{"formula": "CdReO4F", "sg": "C2/m, No. 12", "xc": "r2SCAN", "electron effective mass along b [m0]": 3.9, "electron effective mass me* at 17° to [101] [m0]": 6.7, "electron effective mass me* at 5° to [10−1] [m0]": 19}
{"formula": "Li2MnHfO4", "sg": "I-4m2, No. 119", "xc": "r²SCAN+U", "effective mass of electrons in the (001) plane [m0]": 0.44, "electron effective mass along [001] [m0]": 23}
{"formula": "Mg2SnGeP4", "sg": "I-4, No. 82", "xc": "r2SCAN", "effective mass of electrons in the (001) plane [m0]": 0.63, "electron effective mass along [001] [m0]": 0.47}
{"formula": "RbLuSe2", "sg": "R-3m, No. 166", "xc": "r²SCAN+rVV10", "effective mass of electrons in the (001) plane [m0]": 0.43, "electron effective mass along [001] [m0]": 0.65}
{"formula": "CaFeSiO5", "sg": "C2/c, No. 15", "xc": "r²SCAN+U", "electron effective mass me* at 3° to [10−1] [m0]": 1.1, "electron effective mass along [101] [m0]": 1.3, "electron effective mass along b [m0]": 18}
{"formula": "BaY2CuO5", "sg": "Pnma", "xc": "r2SCAN", "electron effective mass along b [m0]": 9.8, "electron mass parallel to the a-axis [m0]": 18}
{"formula": "RbAgSe", "sg": "P6_3/mmc, No. 194", "xc": "r²SCAN+rVV10", "effective mass of electrons in the (001) plane [m0]": 0.080, "electron effective mass along [001] [m0]": 0.39}
{"formula": "PdC10N2H8Cl4", "sg": "P-1, No. 2", "xc": "r²SCAN+rVV10", "electron effective mass me* at 25° to [1−10] [m0]": 7.0, "electron effective mass me* at 19° to [110] [m0]": 9.6, "me* (13° from c*) [m0]": 26}
{"formula": "Ni2MnSnO6", "sg": "R3, No. 146", "xc": "r²SCAN+U", "effective mass of electrons in the (001) plane [m0]": 2.7, "electron effective mass along [001] [m0]": 1.4}
{"formula": "TbBiBr6", "sg": "C2", "xc": "r²SCAN+rVV10", "electron effective mass along [101] [m0]": 0.99, "electron effective mass along b [m0]": 3.3, "electron effective mass me* at 3° to [10−1] [m0]": 4.8}
{"formula": "Rb2Yb2SbAs", "sg": "P4mm, No. 99", "xc": "r²SCAN+rVV10", "effective mass of electrons in the (001) plane [m0]": 1.2, "electron effective mass along [001] [m0]": 0.46}
{"formula": "Rb2PaF7", "sg": "C2/c, No. 15", "xc": "r2SCAN", "electron effective mass along [001] [m0]": 19}
{"formula": "cobalt(IV) oxide", "sg": "C2/m, No. 12", "xc": "r²SCAN+U", "electron effective mass along b [m0]": 3.9, "me* at 10° from a [m0]": 21}
{"formula": "K2SnAs2", "sg": "Ibam", "xc": "r²SCAN+rVV10", "electron effective mass along b [m0]": 1.0, "electron mass parallel to the a-axis [m0]": 1.0, "electron effective mass along [001] [m0]": 1.3}
{"formula": "ZnMnGe2O6", "sg": "P2_1/c, No. 14", "xc": "r²SCAN+U", "effective mass mn* for electrons 25° away from the c axis [m0]": 0.32, "electron effective mass me* at 5° to [101] [m0]": 0.36, "electron effective mass along b [m0]": 0.37}
{"formula": "BaY4Si3O13", "sg": "P6_3, No. 173", "xc": "r2SCAN", "effective mass of electrons in the (001) plane [m0]": 4.7, "electron effective mass along [001] [m0]": 0.88}
{"formula": "Rb3ScPu2Te6", "sg": "C2/m, No. 12", "xc": "r²SCAN+rVV10", "electron mass parallel to the a-axis [m0]": 7.2}
{"formula": "In2VO5", "sg": "Pna2_1, No. 33", "xc": "r²SCAN+U", "electron effective mass along [001] [m0]": 1.6, "electron effective mass along b [m0]": 11, "electron mass parallel to the a-axis [m0]": 14}
{"formula": "Ba4OS3", "sg": "Pmm2, No. 25", "xc": "r²SCAN+rVV10", "electron mass parallel to the a-axis [m0]": 0.34, "electron effective mass along b [m0]": 0.37, "electron effective mass along [001] [m0]": 1.4}
{"formula": "FrKSe5", "sg": "Cm", "xc": "r²SCAN+rVV10", "me* (17° from a*) [m0]": 0.19, "effective mass mn* for electrons 17° away from the c axis [m0]": 2.1, "electron effective mass along b [m0]": 2.1}
{"formula": "Ba2Ni(OH)6", "sg": "P2_1/c, No. 14", "xc": "r²SCAN+U", "electron effective mass along b [m0]": 4.0, "electron mass parallel to the a-axis [m0]": 4.7}
{"formula": "CsBiMgBr6", "sg": "P312", "xc": "r²SCAN+rVV10", "effective mass of electrons in the (001) plane [m0]": 1.4, "electron effective mass along [001] [m0]": 2.3}
{"formula": "Pb2LaUS6", "sg": "R3", "xc": "r²SCAN+rVV10", "effective mass of electrons in the (001) plane [m0]": 12, "electron effective mass along [001] [m0]": 11}
{"formula": "GaSeCl", "sg": "Pnnm, No. 58", "xc": "r²SCAN+rVV10", "electron effective mass along [001] [m0]": 0.20, "electron mass parallel to the a-axis [m0]": 0.40, "electron effective mass along b [m0]": 0.54}